DFT results

* NbRuS4 in #12: r2SCAN+rVV10 (remark: the magnetic order is undecided) largest site-resolved magnetic moment 0.56 μB, Js 0.00 T, absolute spin polarisation at the Fermi level 0.00 %, energy gain of the FM state over the most stable alternative spin configuration -1 meV per magnetic atom